DFT results

When a neutral Au vacancy in K3AuSn4 [Pmmn] (32-atom cell) is calculated with r2SCAN+rVV10 (remark: doubtful), the cell spin magnetic moment is 0.111 μ_B and the highest spin moment of any atom is 0.045 μ_B.

We ran DFT (PBEsol) on a neutral Au vacancy in Cs4AuBr3 [Cmmm] (32-atom cell) and found that its cell spin magnetic moment is 1 μ_B and its highest spin moment of any atom is 0.021 μ_B.

We ran optPBE-vdW on a Co-on-Ti substitution in titanium dioxide-II [#60] (6.25% Co doping) and found that its cell spin magnetic moment is 0.999 μ_B and its highest spin moment of any atom is 0.605 μ_B.

When a Bi-on-Mg substitution (6-fold site) in tetragonal magnesium orthotitanate (sublattice concentration 1/8) is calculated with PBEsol+SOC, the cell spin magnetic moment is 0.998 μ_B, the highest spin moment of any atom is 0.594 μ_B and the highest atom-resolved orbital moment m_L in absolute value is 0.034 μ_B.

We ran hybrid DFT (HSE06) on Cd25Fe2S27 [#160] (pair in the far arrangement) and found that its cell spin magnetic moment is 8 μ_B and its highest spin moment of any atom is 3.583 μ_B.

We ran DFT (LDA) on a Cd-on-In substitution in InGa5S6 [#156] (sublattice concentration 1/4) (remark: doubtful: the moment doesn't fit the electron count, so bands are partly filled on this k-mesh) and found that its cell spin magnetic moment is 0.776 μ_B and its highest spin moment of any atom is 0.111 μ_B.

We ran DFT (LDA) on a Si-on-O substitution (5-fold site) in cadmium stannate [#55] (sublattice concentration 1/16) (remark: doubtful: the moment doesn't fit the electron count, so bands are partly filled on this k-mesh) and found that its cell spin magnetic moment is 0.909 μ_B and its highest spin moment of any atom is 0.146 μ_B.

When a neutral Ge-on-Co antisite defect (14-fold site) in FeCo5Ge3 [#193] (36-site supercell) is calculated with DFT (r2SCAN) (remark: doubtful), the cell spin magnetic moment is 31.77 μ_B.

We ran SCAN0 on a neutral Li interstitial in Ba3Mn2WO9 [P-3m1] (30-atom cell) and found that its cell spin magnetic moment is 17 μ_B and its highest spin moment of any atom is 4.227 μ_B.

We ran r2SCAN+rVV10 on a neutral La vacancy in La2CoPtO6 [P21/c] (40-atom cell) and found that its cell spin magnetic moment is 15 μ_B and its highest spin moment of any atom is 2.823 μ_B.

When a B-on-O substitution in layered lithium niobite (sublattice concentration 1/16) is calculated with DFT (PBEsol) (remark: doubtful: the moment doesn't fit the electron count, so bands are partly filled on this k-mesh), the cell spin magnetic moment is 0.593 μ_B and the highest spin moment of any atom is 0.129 μ_B.

When Pd substituting for Ta in Ta2O5 [Cmmm] (8.33% Pd) is calculated with DFT (PBEsol) (remark: doubtful: the moment doesn't fit the electron count, so bands are partly filled on this k-mesh), the cell spin magnetic moment is 0.683 μ_B and the highest spin moment of any atom is 0.074 μ_B.

We ran HISS on a Co-on-Al substitution in lithium aluminum telluride [#122] (sublattice concentration 1/10) and found that its cell spin magnetic moment is 4 μ_B and its highest spin moment of any atom is 2.628 μ_B.

When a neutral native Co interstitial in CaCoF5 [#15] (28-site supercell) is calculated with SOGGA (remark: not the ground state), the cell spin magnetic moment is 17 μ_B and the highest spin moment of any atom is 2.996 μ_B.

We ran r2SCAN+rVV10 on a Fe-on-Sn substitution (3-fold site) in tritin tetroxide [#14] (sublattice concentration 1/12) and found that its cell spin magnetic moment is 4 μ_B and its highest spin moment of any atom is 3.352 μ_B.

When a neutral Se-on-Au antisite defect in LiLa2AuO2Se2 [#115] (32-site supercell) is calculated with DFT (PBEsol), the cell spin magnetic moment is 0.999 μ_B and the highest spin moment of any atom is 0.234 μ_B.